First-principles data

Q: What does r2SCAN+rVV10 give for the reaction In-O + NH3 → In-NH2 + H-O of one molecule with one In-O bond in InGaZnO4 (amorphous) (at one 2.09 Å bond picked for a low transition state, with the attacked In bonded to 5 O, and the leaving O to 1 Zn and 2 In at angles of 93° and 132° to the bond, at the transition state) (remark: a learned potential made the glass; other bonds change too; a higher saddle may lie on the way)?
A: The Bader charge on the attacked In atom is 1.85 e, the leaving O Bader charge is -1.27 e, the q_Bader(N of the molecule) is -1.34 e and the partial charge (Bader) on the transferred H is 0.59 e.